Computed values

Calculations on a two-dimensional (2D) nanosheet of WNbS2Se2 (+1.6% in-plane biaxial strain) with LDA+SOC yield an electronic DOS in a window of about ±0.2 eV centered on the Fermi energy of 0.475 states/eV per atom.

With LAK, we obtain for AlCoAg2 (#156) (pressure: 2.5 GPa) an electronic DOS in a window of about ±0.2 eV centered on the Fermi energy of 0.356 states/eV per atom, a spin polarization near the Fermi level of -24.43 % and a largest local magnetic moment (spin contribution) of 1.782 μB.

Calculations on NaLaPb2O6 (Amm2) with DFT-PBE (remark: doubtful) yield an electronic DOS in a window of about ±0.2 eV centered on the Fermi energy of 0.038 states/eV per atom.

Calculations on PbGe7 (#156) (ε_[0001] = -1%, uniaxial) with DFT-PBE yield an electronic DOS in a window of about ±0.2 eV centered on the Fermi energy of 0.134 states/eV per atom, a strain energy per atom of 0.981 meV/atom and a σ_uniaxial (tensile > 0) of -1.066 GPa.

Calculations on WTaO4 (#65) with DFT-PBE yield an electronic DOS in a window of about ±0.2 eV centered on the Fermi energy of 0.508 states/eV per atom.

With DFT-r2SCAN, we obtain for LiNbSe3 (R-3c) (at 1 GPa) an electronic DOS in a window of about ±0.2 eV centered on the Fermi energy of 0.128 states/eV per atom.

Calculations on FeMoP2 (#164) with DFT (LDA) yield an electronic DOS in a window of about ±0.2 eV centered on the Fermi energy of 0.567 states/eV per atom and a mean Fermi velocity ⟨vF⟩ of 3.328 10⁵ m/s.

With DFT-PBE, we obtain for Hg2AsF (#187) (biaxial ε∥ = +0.75%, (0001) plane) an electronic DOS in a window of about ±0.2 eV centered on the Fermi energy of 0.286 states/eV per atom, a mean Fermi velocity ⟨vF⟩ of 5.794 10⁵ m/s and a half-trace of the in-plane stress tensor (compression negative) of 0.693 GPa.